DFT results

Q: What does r2SCAN+rVV10 give for single Sb atom on freestanding pristine monolayer SnS$_2$ in the 1T phase (at the saddle point for penetration through the sheet) (remark: the spin state depends on the k-mesh)?
A: The Sb magnetic moment (Hirshfeld) is 0.02 μ_B and the total magnetization is 1 μ_B.

Task: estimate the DFT-r2SCAN result for (La, V)-codoped t-ZrO$_2$ (P42/nmc) with dopants on 6.25% and 6.25% of cation sites, respectively (unstressed, disorder represented by a single Zr$_{28}$La$_2$V$_2$O$_{64}$ quasirandom cell) (remark: the same calculation in r2SCAN+rVV10 missed its lab check; the tetragonal cell is distorted, and is tetragonal only on average).
Answer: mean static k value at fixed strain 40.0, minimum principal static dielectric constant (clamped, constant strain) 24.5, second-largest principal static permittivity at constant strain 46.9 and largest eigenvalue of the static dielectric tensor at fixed strain 48.6

Task: estimate the RPBE-D3//r2SCAN+rVV10 result for Cl$_2$ adsorbed on the hydroxylated monoclinic HfO$_2$ ($\bar{1}$11) surface (2.3 terminal OH/nm² and 2.3 bridging OH/nm²) (adsorbed without dissociation, 0.76/nm²) (remark: not checked against measurements).
Answer: adsorbate binding energy E$_b$ (more negative = stronger binding) -0.58 eV

Q: What does PBE0-D3(BJ)//ωB97X-D3(BJ) give for H-atom loss on electron ionization of gaseous SiH$_2$(OH) (products: SiH(OH)⁺ + H + 2 e⁻) (remark: not checked against measurements)?
A: The thermochemical threshold at 0 K is 11.03 eV.

Q: What does PBE0-D3(BJ) give for the gas-phase reaction Co(iPr-dad)2 → Co(CH3CH(CH3)NCHCHNH)(iPr-dad) + CH3CHCH2 (iPr-dad: 1,4-diisopropyl-1,4-diazabutadiene) (remark: not checked against measurements)?
A: The molar reaction enthalpy at 298 K is 96.0 kJ mol⁻¹ and the Δ$_r$S(298 K, 1 bar) is 196 J/(mol K).

Q: What does a collision-limit estimate on PBE0-D3(BJ) with Lindemann falloff give for the gas-phase reaction Al(C2H5)Cl2 → AlCl2 + C2H5 (remark: not checked against measurements)?
A: The log10 of the upper limit to the rate constant in s⁻¹ at 300 °C in 100 Pa of N$_2$ is -9.1.

Task: estimate the PBE0-D3(BJ)/SMD//B3LYP-D4 result for the aqueous cleavage of the Ge-Ge bond of GeH2(GeH3)-GeH3 (a cluster model of germanium) by acid hydrolysis with H3O⁺ (direct mechanism with no adduct intermediate, 3 additional explicit waters, etchant concentration 1 mol/L) (remark: this method missed its lab check; ωB97M-V's barriers for Ge and SiGe are far above those from measured etch rates).
Answer: largest free energy barrier at 25 °C measured from the reactants or any preceding minimum 190.1 kJ mol⁻¹ and base-10 logarithm of the per-bond Eyring rate in s⁻¹ at 25 °C and an etchant concentration of 1 mol L⁻¹ -20.5

Q: What does transition-state theory on r2SCAN+rVV10 give for the reaction SiH2Cl2(g) → SiH2Cl* + Cl* (dissociative adsorption) at the two atoms of one dimer (bare Si and bare Si) on otherwise H-terminated Si(001)-(2×1) (2.36 nm² slab cell) (remark: this method missed its lab check on barriers)?
A: The log₁₀ of the rate of crossing the barrier from the gas, per free site, in s⁻¹, at p = 1 Torr and T = 400 °C is 3.2, the log₁₀ of the rate of crossing the barrier from the gas, per free site, in s⁻¹, at p = 1 Torr and T = 600 °C is 2.8, the log₁₀ of the rate of crossing the barrier from the gas, per free site, in s⁻¹, at p = 1 Torr and T = 800 °C is 2.6, the log₁₀ of the rate of crossing the barrier from the gas, per free site, in s⁻¹, at p = 1 Torr and T = 1000 °C is 2.5, the lg(k/s⁻¹), adsorbed state → TS, at 400 °C is 11.5 and the lg(k/s⁻¹), adsorbed state → TS, at 600 °C is 11.6.

Q: What does RPBE + dilute-defect thermodynamics give for interstitial Zr in ZrSi2 in Cmcm (in an open site, not as a dumbbell, lowest such form found) (remark: not checked against measurements)?
A: The E$_f$^eff (300 °C, stoichiometric) is 5.80 eV, the effective formation energy at 300 °C with 0.2 at.% excess Si is 6.83 eV and the effective formation energy at 300 °C with 0.2 at.% excess Zr is 3.76 eV.

Q: What does r2SCAN + Landauer transport give for the Σ3 (110)/(114)[1-10] asymmetric tilt grain boundary in L12 Al3Sc (remark: this method missed its lab check on pure metals' clean boundaries; a lower structure may exist)?
A: The RA product is 1.50 fΩ m², the mean reflection coefficient for electrons arriving from the (110) grain is 46.1 %, the mean reflection coefficient for electrons arriving from the (114) grain is 46.6 % and the G/A (Landauer) is 0.3081 ×10¹⁵ S/m².

Q: What does r2SCAN+rVV10 give for the reaction Cl* + H* → HCl(g) (recombinative desorption) at the two atoms of one dimer (Si-Cl and Si-H) on otherwise clean Si(001)-2×1 with one Ga atom at the nearest like top-layer site not bonded to the site (2.36 nm² slab cell) (remark: not checked against measurements)?
A: The E$_{rxn}$ to fully separated products is 2.93 eV.

Task: estimate the a collision-limit estimate on PBE0-D3(BJ) result for the gas-phase reaction W(CO)5(SMe2) → W(CO)5 + Me2S (remark: not checked against measurements).
Answer: upper limit of log10 k∞ (k∞ in s⁻¹) at 200 °C 0.9, upper limit of log10 k∞ (k∞ in s⁻¹) at 300 °C 4.0 and upper limit of log10 k∞ (k∞ in s⁻¹) at 400 °C 6.2

Q: What does DFT (LDA) give for monoclinic HfO$_2$, space group P21/c, with Lu on 12.5% and Nb on 12.5% of cation sites (unstressed, disorder represented by a single Hf$_{24}$Lu$_4$Nb$_4$O$_{64}$ quasirandom cell)?
A: The mean static k value at fixed strain is 18.9, the minimum principal static dielectric constant (clamped, constant strain) is 15.2, the second-largest principal static permittivity at constant strain is 19.7 and the largest eigenvalue of the static dielectric tensor at fixed strain is 21.8.

Task: estimate the DFT-PBEsol result for lithium substituting for carbon (LiC) in 3C-silicon carbide (q = +3, Li displaced from the lattice site on relaxation, similar to a vacancy–interstitial complex) (remark: from a small supercell, whose images affect the defect strongly).
Answer: distance r(Li–C) to the 3 nearest C atoms adjacent to Li or to its site before relaxation 1.94 angstrom, k$_{stretch}$(Li–C) for the 3 nearest C neighbouring Li or its starting site 4.5 eV/Å², distance r(Li–Si) to the 3 nearest Si atoms adjacent to Li or to its site before relaxation 2.30 angstrom, k$_{stretch}$(Li–Si) for the 3 nearest Si neighbouring Li or its starting site 4.4 eV/Å², Li–Si distance (4th to 6th nearest Si among the neighbors of Li and of its initial site) 2.35 angstrom and Li–Si stretching force constant for the 4th to 6th nearest Si among the neighbors of Li and of its initial site 3.5 eV/Å²

Q: What does DFT-HSE06 give for titanium at an interstitial site (Ti$_{\mathrm{i}}$) in GaN (gallium nitride) (at the global minimum of its migration energy profile) (remark: the supercell may bias an open shell's anisotropy; not checked against measurements)?
A: The minimum principal component of the elastic dipole tensor, charge state +3, Fermi level at the valence band maximum (positive for expansion) is 14.2 eV, the middle principal elastic dipole moment at charge +3, Fermi level at VBM (sign convention: positive expands the crystal) is 23.5 eV and the maximum eigenvalue of the elastic dipole tensor P$_{ij}$ for q = +3 and E$_F$ = E$_{VBM}$ (positive = expansive) is 23.5 eV.

Task: estimate the B2GP-PLYP-D3(BJ)//ωB97X-D3(BJ) result for the gas-phase dissociative ionization e⁻ + ZrF4(NCMe) → ZrF4⁺ + MeCN + 2 e⁻ (NCMe: acetonitrile) (remark: not checked against measurements).
Answer: thermochemical threshold at 0 K 14.84 eV

Task: estimate the HISS result for Cl_i in a-Ga-Zn-O (Ga:Zn = 1:5) (site where it relaxes to chloride at q = -1, with Cl–Zn bonds of 2.25 and 2.62 Å, Fermi level at the CBM, referenced to ½Cl$_2$) (remark: a learned potential made the glass; not checked against measurements; one site in one model).
Answer: E$_{form}$, charge state -1 -2.05 eV

Task: estimate the ωB97X-D3(BJ) result for gaseous GaCl2(OSiMe3)⁺ (doublet, cation of: dichloro(trimethylsiloxo)gallium).
Answer: Hirshfeld charge on Ga 0.65 e, lowest Hirshfeld partial charge on any Cl atom -0.13 e, highest Hirshfeld charge on any Cl atom -0.10 e, Hirshfeld charge on the trimethylsiloxo ligand 0.58 e, Hirshfeld N$_α$ − N$_β$ for the Ga atom 0.00 and unpaired spin population on each chlorine from Hirshfeld analysis 0.00

Task: estimate the RPBE + defect scattering theory result for nickel substituting for aluminum (NiAl) in monoclinic AlCu in C2/m, No. 12 (Al sublattice 4i, first neighbor Cu, first-neighbor distance 2.43 Å, cell choice β = 125°) (remark: not checked against measurements).
Answer: isotropic average of the dilute-limit defect resistivity per at.% 6.50 μΩ cm per at.%

Q: What does ωB97M-V//ωB97X-D3(BJ) give for the Cl⁻ + RuHCl dissociation channel of isolated RuHCl$_2$⁻ (remark: not checked against measurements; a ground state's spin is unsure)?
A: The ΔE of dissociation at 0 K is 2.92 eV.

Task: estimate the RPBE ΔSCF on r2SCAN+rVV10 geometries result for a C atom (bonded to O and Ru, and to 3 Ru of the surface; one of 3 alike) of intact adsorbed tricarbonyl(1,3-cyclohexadiene)ruthenium on bare Ru(0001) (coverage 0.99 per nm²) (remark: not checked against measurements; at best metastable, as a reacted form is lower).
Answer: core-level C 1s binding-energy shift (relative to C bonded to O and Ru in gaseous Ru(chd)(CO)3, after adding the adsorbate-free surface's work function) -2.47 eV

Q: What does a collision-limit estimate on r2SCAN-D4//PBE0-D3(BJ) give for the gas-phase reaction ZrBr → Zr + Br (remark: not checked against measurements; spin-orbit coupling is treated only roughly; a ground state's spin is unsure)?
A: The upper limit of log10 k∞ (k∞ in s⁻¹) at 200 °C is -33.3, the upper limit of log10 k∞ (k∞ in s⁻¹) at 300 °C is -25.0 and the upper limit of log10 k∞ (k∞ in s⁻¹) at 400 °C is -19.1.

Task: estimate the rev-vdW-DF2 result for one B atom filling a single Si vacancy 4.4 Å beneath the Co/Si-terminated (100) facet of CoSi.
Answer: B height above the topmost atoms of the clean surface -4.43 angstrom, displacement Δr of B from its nominal lattice site 0.11 angstrom, distance between B and the closest Co atom 2.17 angstrom, net Bader charge of B -0.14 e and largest shift in a host atom's position 0.17 angstrom

Q: What does r2SCAN+rVV10//rev-vdW-DF2 give for the dissociation of adsorbed Ta(NH$_2$)(HF)F$_3$ to adsorbed Ta(NH$_2$)F$_3$ and HF on N-terminated ε-TaN(10$\bar{1}$1) (remark: the same calculation in rev-vdW-DF2 missed its lab check; freeing the products takes more than this barrier; a reactant or product has no intact minimum)?
A: The activation energy from the adsorbed reactant is 0.20 eV.

Task: estimate the r2SCAN with HSE06 band edges result for bismuth substituting for titanium (BiTi) in anatase titanium dioxide (using elemental reference phases for the atomic chemical potentials) (remark: not checked against measurements).
Answer: midgap formation energy 7.60 eV and equilibrium charge state for a mid-gap Fermi level 1 e

Q: What does DFT-PBEsol give for the solute Ru on the (111) surface of Cu in Fm-3m (unreconstructed, with the B step (close-packed, with a triangular microfacet), on the vicinal (332) surface with terraces 11.7 Å wide, one Ru per 7.6 Å of step, with Ru in place of a top-layer Cu atom at the step's foot)?
A: The z − z(unrelaxed step edge) is -2.05 angstrom, the lateral distance from the unrelaxed step edge (positive towards the lower terrace) is 0.78 angstrom and the closest Ru-Cu contact is 2.50 angstrom.

Q: What does DFT-r2SCAN give for interstitial O in amorphous In-Zn oxide (In:Zn = 5:1) (at a site where it rests at charge 0 as a peroxide ion, with O bonded to Zn at 1.98 Å, Zn at 2.05 Å, In at 2.22 Å, and O bonded to Zn at 2.01 Å, In at 2.42 Å, In at 2.44 Å, Fermi level at the conduction band minimum, against ½O2) (remark: a learned potential made the glass; not checked against measurements, and a related check on crystals missed; a single hole may be bound too weakly; one site in one model)?
A: The E$_{form}$, charge state -1 is 0.50 eV.

Task: estimate the rev-vdW-DF2//r2SCAN+rVV10 result for an inhibitor layer of butanethiol (bound by BuSH + OH* → C4H9S* + H2O) on a-WO$_3$ with 4.1 OH/nm² (W native oxide model) (lateral cell area: 1.46 nm²) (remark: r2SCAN+rVV10 missed its lab check on layers' densities and losses; one patch of a glass that a learned potential made; the full layer is unfavourable at 200 °C and 100 Pa; this layer may not form).
Answer: coverage at saturation, defined by site exhaustion or by further molecules gaining over 0.5 eV less than the first 4.1 molecules per nm²

Task: estimate the r2SCAN+rVV10 with PBEsol's Born charges and ε∞ result for rutile TiO2 with 1 Hf for Ti in 8 formula units ((101) film clamped to the lattice of IrO2, space group P-1, the ideal rutile cell's axes, single domain at 0 K and fixed strain) (remark: this method missed its lab check; for one orientation of the dopants; undoped rutile TiO2 comes out much too soft).
Answer: minimum eigenvalue of the total (electronic + ionic) dielectric tensor 113, principal static dielectric constant ε$_2$ (ε$_1$ ≤ ε$_2$ ≤ ε$_3$) 159 and static dielectric constant κ along the highest-permittivity principal axis 383

Q: What does DFT-PBEsol give for tetragonal TaAl$_3$ (tantalum trialuminide) in I4/mmm, No. 139 (D022 structure, in tension along [001], other stresses relaxed) (remark: past the first instability in r2SCAN)?
A: The true axial stress σ$_t$ under 17.5% tensile strain is 29.4 GPa, the true axial stress σ$_t$ under 20% tensile strain is 30.7 GPa, the true axial stress σ$_t$ under 22.5% tensile strain is 31.4 GPa, the true axial stress σ$_t$ under 25% tensile strain is 31.6 GPa, the true axial stress σ$_t$ under 27.5% tensile strain is 31.4 GPa and the true axial stress σ$_t$ under 30% tensile strain is 30.9 GPa.

Task: estimate the r2SCAN with semicore states result for an O atom (bonded to 1 In and 2 Ga at 1.84 to 2.16 Å) in a-In-Ga-O (cation ratio In:Ga = 1:1) (no defects, quench #4) (remark: such values missed their lab check; a learned potential made the glass).
Answer: ¹⁷O quadrupole coupling constant (C_Q) 3.97 MHz

Task: estimate the HSE06 on r2SCAN+rVV10 geometries result for Hf$_{0.5}$Zr$_{0.5}$O$_2$:(Sc,Ta) in the polar Pca2₁ phase, on 12.5% and 12.5% of cation sites respectively (stress-free, one SQS (Hf$_{12}$Zr$_{12}$Sc$_4$Ta$_4$O$_{64}$), homogeneous switching, polar layers become spacers and spacers become polar) (remark: another path to the same state is lower).
Answer: calculated band-gap energy (at the transition state) 5.64 eV